DFT results

crystal  system  method  remark  Bader charge of the reacting W atom at the transition state [e]  Bader charge of the reacting Mo atom at the transition state [e]  Bader charge of the reacting N atom at the transition state [e]
bare W(110)  reaction Mo(NtBu)2(NMe2)2 → Mo(NtBu)2(NMe2)* + NMe2* (Mo(NtBu)2(NMe2)2 = bis(tert-butylimido)bis(dimethylamido)molybdenum) at a full inhibitor layer of ethanol (bound by EtOH → C2H5O* + ½ H2; 6.7 per nm²), less one molecule per cell,, 1.48 nm² cell  r2SCAN+rVV10  its electronic state is in doubt; the reference layer relaxed to a lower form  0.68  2.01  -1.15